Compound & System & Theory & Remark & Result \\
\hline
Ge(001)-(2×1) with all other surface sites capped by H & reaction Si(SiH3)4(g) → Si(SiH3)3* + SiH3* (dissociative adsorption) at the two atoms of one dimer (bare Ge and bare Ge), 2.56 nm² cell & transition-state theory on rev-vdW-DF2//r2SCAN+rVV10 & r2SCAN+rVV10 missed its lab check on barriers; a lower path may exist & log10 k$_{ads}$→TS (k in s⁻¹) at 300 °C 4.2; log10 k$_{ads}$→TS (k in s⁻¹) at 400 °C 5.4; log10 k$_{ads}$→TS (k in s⁻¹) at 500 °C 6.2 \\
β-Si3N4(0001) with 6.0 OH and 6.0 NH per nm² & reaction O-H* + ZnEt2 → O-ZnEt* + C2H6 (first ligand exchange), 1.50 nm² cell & transition-state theory on HSE06-D3(BJ)//r2SCAN+rVV10 & r2SCAN+rVV10 missed its lab check on barriers & log10 k$_{ads}$→TS (k in s⁻¹) at 100 °C 3.7; log10 k$_{ads}$→TS (k in s⁻¹) at 200 °C 5.6; log10 k$_{ads}$→TS (k in s⁻¹) at 300 °C 6.9; log10 k$_{ads}$→TS (k in s⁻¹) at 400 °C 7.8 \\